First-principles data

| Crystal | Space group | System | Functional | Remark | Result | observed |
|---|---|---|---|---|---|---|
| GdCN2F | Cmcm | - | SevenNet-0 (machine-learned potential) | - | bulk modulus B<sub>0</sub> 86 GPa | - |
| AgHg<sub>2</sub>GaS<sub>2</sub>Se<sub>2</sub> | Cm, monoclinic | - | HSE06 | - | calculated E<sub>g</sub>^dir 0.680 eV | - |
| Mo3VSe4Te4 | Pm | -4.5% uniaxial strain along [010] | LDA | - | mean density of states in a window of roughly ±0.4 eV centred on E<sub>F</sub> 0.402 states/eV per atom | - |
| Mo<sub>5</sub>Co | C2/m, monoclinic | - | r2SCAN | - | density 10.01 g cm⁻³; mean NN distance 2.598 Å; length of lattice vector a 9.126 Å; cell length b 2.657 Å; c-axis lattice parameter 8.320 Å; lattice angle β of the conventional cell 117.6 ° | - |
| ordered Si<sub>0.5</sub>Ge<sub>0.5</sub> | P-6m2, hexagonal | biaxially strained by -0.75% in the (10-10) plane | Tersoff (force field) | - | elastic strain energy 1.417 meV per atom; direction-averaged in-plane stress σ<sub>ip</sub> (positive for tension) -1.437 GPa | - |
| brownmillerite Sr<sub>2</sub>In<sub>2</sub>O<sub>5</sub> | - | biaxially strained by +0.8% in the (100) plane | PBEsol | - | elastic strain energy 0.877 meV per atom; direction-averaged in-plane stress σ<sub>ip</sub> (positive for tension) 1.281 GPa | - |
| CaTiBr5 | C2/c | - | PBEsol | - | net magnetization 0.14 μB/atom | - |
| Ba<sub>2</sub>IrCuIn<sub>4</sub> | Amm2, orthorhombic | - | r2SCAN | - | cell volume per atom 26.8 Å³ per atom | - |
| LiY2RuO6 | C2/m | at 10 GPa | PET-OMat-S+D3(BJ) (machine-learned potential) | - | cell volume per atom 10.5 Å³ per atom | - |
| CoNi<sub>3</sub>Pd<sub>2</sub> | P3m1, trigonal | - | MACE-MPA-0 (machine-learned potential) | - | cell volume per atom 12.7 Å³ per atom | - |
| Ba<sub>2</sub>Cu<sub>2</sub>AsSbF<sub>2</sub> | P4mm, tetragonal | biaxially strained by +1.2% in the (001) plane | PBEsol | - | mean density of states in a window of roughly ±0.2 eV centred on E<sub>F</sub> 0.342 states/eV per atom; direction-averaged in-plane stress σ<sub>ip</sub> (positive for tension) 0.918 GPa | - |
| arsenic | Pm-3m, cubic | - | WC | - | calculated energy band gap 0.00 eV | As (amorphous): band gap = 1.18 eV (300 K) |
| Bi2TeO6 | Aea2 | +0.75% biaxial strain in the (001) plane | r2SCAN | - | orientationally averaged effective hole mass (harmonic average) 2.943 m₀; elastic strain energy 0.835 meV per atom; direction-averaged in-plane stress σ<sub>ip</sub> (positive for tension) 1.702 GPa | - |
| Sr<sub>2</sub>TiRuO<sub>6</sub> | P4/mmm, tetragonal | ordering with P4/mmm symmetry, 33% of pairs unlike | r²SCAN+D3(BJ) | doubtful: it includes the strain energy of another functional's geometry | relative energy E<sub>rel</sub> (reference: Fm-3m ordering) 34.46 meV per atom | - |
| C<sub>8</sub>H<sub>18</sub>N<sub>2</sub>Te<sub>4</sub> | C2/m, monoclinic | - | optB88-vdW | doubtful: it includes the strain energy of another functional's geometry | formation energy per atom 0.02 eV/atom | - |
| Ni<sub>3</sub>CuInBi | P-6m2, hexagonal | - | r2SCAN | - | mean density of states in a window of roughly ±0.2 eV centred on E<sub>F</sub> 0.473 states/eV per atom | - |